According to r2SCAN meta-GGA, the Σ21 (541)[-111] symmetric tilt grain boundary in CsCl-type RuAl has a largest interstitial void radius, measured to the nearest nucleus of 2.08 Å.
At the r2SCAN meta-GGA level, the Σ11 (113) symmetrical tilt grain boundary with a [11̄0] tilt axis in body-centered cubic molybdenum shows a largest interstitial void radius, measured to the nearest nucleus of 2.22 Å.